According to r2SCAN meta-GGA, an O atom (bonded to 2 In and 2 Zn; 3.85 Å from the defect) at interstitial H (charge -1; as H on metal; nearest metals In at 1.8 Å, In at 2.0 Å, In at 2.8 Å, In at 3.0 Å and In at 3.4 Å) in a-In–Ga–Zn–O with cation ratio In:Ga:Zn = 3:1:2 (remark: not checked against measurements; a learned potential made the glass; usually not the lowest form at this charge; includes a lasting rearrangement of the glass; without the cell's charged background, about 0.2 eV higher per unit of positive charge; with the core hole its sign may differ) has an O 1s BE shift (initial state only) vs. mean O BE of the defect-free film of 0.04 eV and an O 1s BE shift (initial state only, same atom, defective minus pristine) of 0.16 eV. At the r2SCAN meta-GGA level, an O atom (bonded to 1 In, 1 Ga and 2 Zn; 2.97 Å from the defect) at interstitial H (charge -1; as H on metal; nearest metals Ga at 1.7 Å, In at 2.3 Å, Ga at 2.5 Å, Ga at 2.6 Å and Zn at 3.1 Å) in a-InGaZnO4 (cooling rate 270 K/ps) (remark: not checked against measurements; a learned potential made the glass; usually not the lowest form at this charge; without the cell's charged background, about 0.2 eV higher per unit of positive charge; with the core hole its sign may differ) shows an O 1s BE shift (initial state only) vs. mean O BE of the defect-free film of 0.14 eV and an O 1s BE shift (initial state only, same atom, defective minus pristine) of -0.07 eV. According to r2SCAN meta-GGA, an O atom (bonded to 2 In and 1 Zn; 2.96 Å from the defect) at an O vacancy holding one H (charge -1; as H on metal; the missing O was bonded to 3 In and 1 Ga; nearest metals Ga at 1.6 Å, In at 2.2 Å, In at 2.4 Å, In at 2.5 Å and Ga at 3.4 Å) in a-In–Ga–Zn–O with cation ratio In:Ga:Zn = 2:1:2 (remark: not checked against measurements; a learned potential made the glass; it may ionize in a larger cell; metals trap two of the electrons, and in HSE06 such forms are almost never as stable as charge +1; includes a lasting rearrangement of the glass; without the cell's charged background, about 0.2 eV higher per unit of positive charge; with the core hole its sign may differ) has an O 1s BE shift (initial state only) vs. mean O BE of the defect-free film of -0.49 eV and an O 1s BE shift (initial state only, same atom, defective minus pristine) of 0.14 eV. At the r2SCAN meta-GGA level, an O atom (bonded to 2 Ga and 1 Zn; 2.70 Å from the defect) at an O vacancy holding two H (charge +2; as one H on metal and a hydroxyl; the missing O was bonded to 1 In, 1 Ga and 2 Zn; nearest metals Ga at 1.7 Å, Zn at 2.1 Å, Zn at 2.3 Å, In at 2.8 Å and Ga at 3.5 Å) in amorphous In-Ga-Zn oxide (In:Ga:Zn = 1:3:2) (remark: not checked against measurements; a learned potential made the glass; without the cell's charged background, about 0.2 eV higher per unit of positive charge; with the core hole its sign may differ) shows an O 1s BE shift (initial state only) vs. mean O BE of the defect-free film of 0.32 eV and an O 1s BE shift (initial state only, same atom, defective minus pristine) of 0.08 eV. According to r2SCAN meta-GGA, an O atom (bonded to 2 In and 1 Ga; 3.73 Å from the defect) at interstitial H (charge -1; as H on metal; nearest metals In at 1.8 Å, In at 2.0 Å, Ga at 2.8 Å, In at 3.1 Å and Zn at 3.2 Å) in a-In–Ga–Zn–O with cation ratio In:Ga:Zn = 2:2:1 (remark: not checked against measurements; a learned potential made the glass; usually not the lowest form at this charge; without the cell's charged background, about 0.2 eV higher per unit of positive charge; with the core hole its sign may differ) has an O 1s BE shift (initial state only) vs. mean O BE of the defect-free film of 0.04 eV and an O 1s BE shift (initial state only, same atom, defective minus pristine) of -0.24 eV. According to r2SCAN meta-GGA, an O atom (bonded to 2 In and 1 Ga; 3.23 Å from the defect) at an O vacancy (charge +2; the missing O was bonded to 2 In and 1 Ga; nearest metals In at 2.0 Å, In at 2.4 Å, Ga at 2.6 Å, Ga at 3.0 Å and Ga at 3.4 Å) in a-In–Ga–Zn–O with cation ratio In:Ga:Zn = 3:2:1 (remark: not checked against measurements; a learned potential made the glass; without the cell's charged background, about 0.2 eV higher per unit of positive charge; with the core hole its sign may differ) has an O 1s BE shift (initial state only) vs. mean O BE of the defect-free film of -0.35 eV and an O 1s BE shift (initial state only, same atom, defective minus pristine) of 0.07 eV. At the r2SCAN meta-GGA level, an O atom (bonded to 3 In and 1 Zn; 3.05 Å from the defect) at an O vacancy holding one H (charge +1; as H on metal; the missing O was bonded to 2 In, 1 Ga and 1 Zn; nearest metals In at 2.1 Å, Zn at 2.2 Å, In at 2.2 Å, Ga at 2.4 Å and In at 3.6 Å) in a-In–Ga–Zn–O with cation ratio In:Ga:Zn = 10:1:1 (remark: not checked against measurements; a learned potential made the glass; without the cell's charged background, about 0.2 eV higher per unit of positive charge; with the core hole its sign may differ) shows an O 1s BE shift (initial state only) vs. mean O BE of the defect-free film of 0.29 eV and an O 1s BE shift (initial state only, same atom, defective minus pristine) of 0.13 eV. According to r2SCAN meta-GGA, an O atom (neighbours In at 2.03 Å (which has 5 O), In at 2.21 Å (5 O), In at 2.29 Å (6 O), In at 2.29 Å (6 O); 2.66 Å from the defect) at an O vacancy holding one H (charge +1; as H on metal; the missing O was bonded to 4 In; nearest metals In at 1.9 Å, In at 2.2 Å, In at 2.3 Å, In at 2.5 Å and In at 3.7 Å) in non-crystalline In2O3 (remark: not checked against measurements; a learned potential made the glass; without the cell's charged background, about 0.2 eV higher per unit of positive charge; with the core hole its sign may differ) has an O 1s BE shift (initial state only) vs. mean O BE of the defect-free film of 0.68 eV and an O 1s BE shift (initial state only, same atom, defective minus pristine) of 0.38 eV.